Within a collision-limit estimate on r2SCAN-D4//PBE0-D3(BJ), the gas-phase reaction HfCl4(PH3) → HfCl4 + PH3 (remark: not checked against measurements; at the collision or kT/h limit) is found to have a log10(k∞,max/s⁻¹) at 300 °C of 13.1.
Within r²SCAN, wurtzite AlN doped with 16.7% La on the cation sites ((0001) film at -1% biaxial strain, one quasi-random Al40La8N48 cell, single domain) (remark: not checked against measurements) is found to have an e33 piezoelectric coefficient of 0.96 C m⁻², an e31 piezoelectric coefficient of -0.62 C m⁻², an e15 piezoelectric coefficient of -0.61 C m⁻² and an effective e<sub>31</sub> of a clamped film of -0.94 C m⁻².
Within PBEsol on HSE06 geometries, C on N's site next to C on N's site in beta-Si3N4 (space group P63/m) (charge -1, spin 1/2, on the N site with 3 Si at a mean 1.73 Å and the N site with 3 Si at a mean 1.73 Å, about C3h symmetry, nucleus: Si with 4 N at 1.73 to 1.74 Å, 4.35 Å from the atom with the most spin, mean of 6 alike) (remark: this charge is never the stable one; the isotropic part lacks core polarization) is found to have an A<sub>iso</sub>(²⁹Si) of -1.63 MHz and an anisotropic ²⁹Si hyperfine constant b (A∥ = a + 2b) of -0.18 MHz.
Within r²SCAN, Sc-substituted m-phase Hf<sub>0.5</sub>Zr<sub>0.5</sub>O<sub>2</sub> (P21/c) with a Sc cation fraction of 6.25% and a compensating O-vacancy fraction of 1.56% (stress-free, one quasi-random Hf15Zr15Sc2O63 cell) is found to have a mean strain-clamped static permittivity, electronic plus ionic of 18.6, a smallest principal static relative permittivity, strain-clamped of 15.7, an intermediate principal low-frequency dielectric constant at constant strain, ionic plus electronic of 19.3 and a largest principal static dielectric constant at fixed strain of 20.7.
the gas-phase reaction Ni(CO)3(N2) → Ni(CO)2(N2) + CO was studied in a collision-limit estimate on ωB97M(2)//PBE0-D3(BJ) (remark: not checked against measurements), where its log10(k∞,max/s⁻¹) at 200 °C equals 1.8, its log10(k∞,max/s⁻¹) at 300 °C equals 4.7 and its log10(k∞,max/s⁻¹) at 400 °C equals 6.6.
thermal ALD Ru on Ru(0001), pulse sequence Ru(PF<sub>3</sub>)<sub>5</sub> → O<sub>2</sub> → H<sub>2</sub> (doses: 10 Pa for 2 s then 100 Pa for 10 s then 100 Pa for 10 s, with 5 s purges) was studied in a mean-field microkinetic model on RPBE//rev-vdW-DF2 (worse than guessing on published processes) (remark: this model missed its lab check; no growth of Ru; that may be false, as this functional puts deposition too far uphill), where its net growth per cycle (GPC) of Ru at 200 °C equals 0.00 atoms/nm² and its net growth per cycle (GPC) of Ru at 300 °C equals 0.00 atoms/nm².
Within r2SCAN+rVV10 with HSE06 band edges, interstitial Zn in 2H-MoSe2 (space group P63/mmc) (in the growth that favours it most, with chemical potentials relative to the elements of -0.52 eV for Zn) (remark: a lower state may be missing; not checked against measurements) is found to have a formation energy in the +2 charge state with the Fermi level at the valence band maximum of 0.91 eV, a formation energy in the +1 charge state with the Fermi level at the valence band maximum of 1.38 eV, a formation energy in the 0 charge state with the Fermi level at the valence band maximum of 2.15 eV and a defect formation enthalpy with the Fermi energy at midgap of 2.08 eV.
Within HSE06 on r2SCAN+rVV10 geometries, Pca2₁ HfO<sub>2</sub> with 18.8% Sn on the cation sites (stress-free, one quasi-random Hf26Sn6O64 cell, uniform polarization reversal with oxygen crossing the cation planes, through Pbcm) is found to have a computed bandgap energy (at the transition state) of 4.91 eV.
Within PBEsol ΔSCF on r2SCAN+rVV10 geometries, a C atom (bonded to H and 2 C; one of 5 alike) of intact adsorbed PhSH on Mo(110)-(2×1)-O (θ = 1/2, 3-fold hollow sites) (coverage 0.89 per nm²) (remark: not checked against measurements) is found to have a core-level C 1s binding-energy shift (relative to C bonded to H and 2 C in gaseous PhSH, 1.39 and 1.39 Å from its heavy neighbours, after adding the adsorbate-free surface's work function) of -0.85 eV.
oxygen interstitial defect in amorphous In-Ga-Zn oxide of metal composition In:Ga:Zn = 1:2:1 (at a site where it rests at charge 0 as a peroxide ion, with O bonded to Zn at 2.04 Å, Zn at 2.04 Å, Zn at 2.05 Å, and O bonded to Ga at 2.01 Å, In at 2.20 Å) was studied in HSE06 (relaxed in HSE06) (remark: a learned potential made the glass; not checked against measurements, and a related check on crystals missed; one site in one model; includes a lasting rearrangement of the glass), where its effective two-electron correlation energy (U_eff) equals -1.01 eV.
An O atom (bonded to 3 In and 1 Zn; 3.17 Å from the defect) at an O vacancy holding one H (charge +1; as H on metal; the missing O was bonded to 3 In; nearest metals In at 2.1 Å, In at 2.3 Å, In at 2.5 Å, In at 3.1 Å and In at 3.2 Å) in amorphous In-Zn oxide (In:Zn = 5:1) was studied in r²SCAN (remark: not checked against measurements; a learned potential made the glass; without the cell's charged background, about 0.2 eV higher per unit of positive charge; with the core hole its sign may differ), where its ΔE<sub>B</sub>(O 1s, initial state) with respect to the pristine-film O average equals -0.10 eV and its initial-state chemical shift of the O 1s XPS binding energy from the same atom's defect-free value equals 0.16 eV.
Within PBEsol on HSE06 geometries, a N interstitial in monoclinic ordered Hf<sub>0.5</sub>Zr<sub>0.5</sub>O<sub>2</sub> (space group Pc) (polar orthorhombic phase, Hf and Zr in alternate (001) planes, charge -2, spin 1/2, about C1 symmetry, nucleus: O with 1 N at 2.05 Å, 3 Zr at 2.12 to 2.75 Å and 1 Hf at 2.14 Å, part of the defect, 2.05 Å from the atom with the most spin) (remark: this charge is never the stable one; the sign means little, as η is near 1) is found to have a ¹⁷O nuclear quadrupole coupling e²Qq/h of -3.12 MHz.